First-principles data

Task: estimate the GGA-PBEsol result for Ti7NiSi8 in Pm.
Answer: V/N 14 Å3/atom

Q: What does PET-MAD-S 1.6 (machine-learned potential) give for Zn₂SnSiO₆ in R3 (+2% biaxial strain in the (11-20) plane)?
A: The V/N is 10 Å3/atom.